DFT results

formula	symmetry	system	theory	remark	result
CuBaSi2P3	P21/m, #11	H_i, in the growth limit that most favours this defect	r²SCAN with HSE06 band edges	further charges may be stable	defect formation energy E^f for a mid-gap Fermi level 1.45 eV
Ga2TeS4	I4/m, #87	V_S	DFT-HSE06	-	(+2/0) defect level above the top of the valence band 0.53 eV; (+2/0) defect level below the bottom of the conduction band 2.06 eV; (0/-1) defect level above the top of the valence band 1.04 eV; (0/-1) defect level below the bottom of the conduction band 1.55 eV
MoSr3O6	R-3, #148	(01-12) surface plane, Sr termination above 2 O and Sr	DFT-r2SCAN	-	surface energy γ 0.90 J/m2
BaNiIn	P21/m	-	r²SCAN+rVV10	-	NN Ni–Ni separation 2.51 Å; shortest Ni–In bond length 2.64 Å; shortest Ba–Ni bond length 2.85 Å